Task: estimate the DFT-r2SCAN result for orthorhombic titanium diarsenide (space group Pnnm).
Answer: volume 17.2 Å³ per atom